{"formula": "In2Ga2PAs3", "sg": "Pm", "xc": "PBEsol", "lattice constant a [Å]": 5.801, "b [Å]": 4.100, "unit cell dimension c [Å]": 8.263, "theoretical density [g/cm^3]": 5.279, "mean distance to the closest neighbouring atom [Å]": 2.460, "β (conventional cell) [deg]": 90.08}
{"formula": "Sn₄S₃Se", "case": "freestanding sheet", "xc": "rev-vdW-DF2", "electron affinity (EA) [eV]": 3.5}
{"formula": "Ga4AlP5", "sg": "Cm", "case": "+2% biaxial strain in the (001) plane", "xc": "SevenNet-0 (machine-learned potential)", "cell volume per atom [A^3/atom]": 21}
{"formula": "TaSbO₅", "sg": "P1", "case": "P1 ordered phase, 67% dissimilar pairs", "xc": "PBE", "remark": "doubtful", "reciprocal of the direction-averaged inverse hole effective mass [m₀]": 2.208}
{"formula": "GaN (gallium nitride)", "case": "(112̄0) biaxial strain, ε = +1.5%", "xc": "PET-MAD-S 1.6 (machine-learned potential)", "strain energy [meV per atom]": 6.201, "mean in-plane stress σ∥ (positive = tensile) [GPa]": 5.727}
{"formula": "W₂MoO₆ (tungsten molybdenum oxide)", "sg": "P3m1", "xc": "rVV10", "Voigt–Reuss–Hill shear modulus [GPa]": 60.85, "Young's modulus (Voigt–Reuss–Hill average) [GPa]": 154.1, "second-order elastic constant C11 [GPa]": 490.6, "second-order elastic constant C12 [GPa]": 167.2, "second-order elastic constant C13 [GPa]": 15.32}
{"formula": "ZnSnS₂ (zinc tin sulfide)", "sg": "P4mm", "case": "pressurized to 1 GPa", "xc": "rev-vdW-DF2", "cell volume per atom [A^3/atom]": 22}
{"formula": "InSc₅N₆ (indium scandium nitride)", "sg": "Cm", "xc": "rev-vdW-DF2", "reciprocal of the direction-averaged inverse hole effective mass [m₀]": 0.428}
{"formula": "CdZnCl₄ (cadmium zinc chloride)", "case": "freestanding sheet", "xc": "HSE06@PBE", "calculated Eg^dir [eV]": 5.396}
{"formula": "Ta₃NbN₄O₄", "sg": "Cm", "case": "-3% (100) biaxial strain, out-of-plane dimension fixed", "xc": "PBEsol", "reciprocal of the direction-averaged inverse hole effective mass [m₀]": 0.970}
{"formula": "TiHf₂NbO₈ (titanium hafnium niobium oxide)", "sg": "P2", "case": "uniaxial ε_[010] = +1.5%, ε⊥ = 0", "xc": "PBEsol", "remark": "doubtful: the average over energy may be far from the value at the Fermi level itself, and can even change the other way", "density of states within about 0.4 eV of the Fermi energy [states/eV per atom]": 0.327, "electron spin polarization in an energy window around EF [%]": 55.34}
{"formula": "Na3MnP2", "sg": "Ibam", "xc": "PBE", "net magnetization [Bohr magnetons per atom]": 0.0}
{"formula": "Ag₂MnSn intermetallic", "sg": "Fm3̄m", "case": "at the lattice parameters of Ni₂MnSn", "xc": "PBEsol", "density of states within about 0.2 eV of the Fermi energy [states/eV per atom]": 0.433, "average Fermi velocity [10⁵ m/s]": 5.812, "electron spin polarization in an energy window around EF [%]": -38.74, "maximum local spin moment [μ_B]": 3.249}
{"formula": "Sc₂Ti₂O₇ (scandium titanium oxide)", "sg": "Fd3̄m", "xc": "HSEsol", "calculated Eg^dir [eV]": 3.869}
{"formula": "HfTa2NbC4", "sg": "Cm", "xc": "LDA", "cell volume per atom [A^3/atom]": 11}
{"formula": "AgSnF6", "sg": "P-1", "case": "+3% biaxial strain in the (001) plane", "xc": "LDA", "remark": "doubtful", "mean distance to the closest neighbouring atom [Å]": 1.987}